{"formula": "RbBe4As3", "sg": "P4/mmm", "xc": "HSE", "density [g/cm3]": 4.005, "average distance from each atom to its closest neighbor [Å]": 2.430, "a-axis length [Å]": 3.770, "lattice parameter c [Å]": 10.10, "avg. NN distance at the Rb site (20 neighbors) [Å]": 3.800}
{"formula": "LuPd3Au", "sg": "P1", "case": "ordered P1 structure with 39% unlike-atom pairs", "xc": "GGA-PBEsol", "N(E) within ~0.4 eV of E_F [states/eV per atom]": 0.535, "energy relative to the ordered Cm structure [meV per atom]": 6.978}
{"formula": "manganous sulfide (MnS)", "sg": "Fm-3m", "xc": "PET-OMat-S (machine-learned potential)", "remark": "not the ground state", "longitudinal wave speed c_L in a polycrystal [km s⁻¹]": 5.275, "S-wave velocity of the polycrystalline material [km s⁻¹]": 3.318, "Debye temperature derived from elastic moduli [K]": 437.3, "measured": "Debye temperature 419 K (NaCl type, from elastic constants)"}
{"formula": "carbon tet (CCl4)", "sg": "Fdd2", "xc": "r²SCAN+D3(BJ)", "enthalpy of formation [eV/atom]": -0.30}
{"formula": "VReSe3Te", "sg": "Pm", "case": "-3% (001) biaxial strain", "xc": "vdW-DF", "N(E) within ~0.2 eV of E_F [states/eV per atom]": 0.378}
{"formula": "Ba2Ga3Al4Ge", "sg": "P-4m2", "case": "+4.5% (001) biaxial strain", "xc": "HSE03", "atomic volume [Å^3/atom]": 24.3}
{"formula": "Fe6GaSi", "sg": "P-6m2", "xc": "PBEsol+SOC", "calculated band gap [eV]": 0.00}
{"formula": "cassiterite (tin(IV) oxide)", "case": "-3% (100) biaxial strain", "xc": "GGA-PBEsol", "average electron effective mass [m_e]": 0.22, "measured": "unstrained SnO2 (P42/mnm): electron mass 0.3 m_e (density-of-states)"}
{"formula": "GeSi5C6", "sg": "P-4m2", "case": "same cell size and shape as SnSi5C6", "xc": "r²SCAN", "single-crystal elastic constant C33 [GPa]": 355.5, "single-crystal elastic constant C44 [GPa]": 225.1, "polycrystalline Poisson's ratio ν (Hill average)": 0.114, "longitudinal wave speed c_L in a polycrystal [km s⁻¹]": 10.90, "S-wave velocity of the polycrystalline material [km s⁻¹]": 7.198, "Debye temperature derived from elastic moduli [K]": 1049}
{"formula": "Ba2Ca2Hg4BiSb3", "sg": "Cm", "xc": "PET-MAD-S 1.6 (machine-learned potential)", "remark": "without LO-TO splitting", "highest optical phonon frequency at Γ [1/cm]": 160}
{"formula": "Mg4SSe3", "sg": "Pmm2", "xc": "MACE-MPA-0 (machine-learned potential)", "Voigt–Reuss–Hill shear modulus [GPa]": 18.30, "isotropic Young's modulus in the Voigt–Reuss–Hill (VRH) scheme [GPa]": 48.95, "polycrystalline Poisson's ratio ν (Hill average)": 0.338, "longitudinal wave speed c_L in a polycrystal [km s⁻¹]": 5.070, "S-wave velocity of the polycrystalline material [km s⁻¹]": 2.511, "Debye temperature derived from elastic moduli [K]": 282.6}
{"formula": "tetrafluorobenzene (C6H2F4)", "sg": "P2_1/c", "xc": "HSE06+D3(BJ)", "remark": "without LO-TO splitting", "highest optical phonon frequency at Γ [1/cm]": 3251}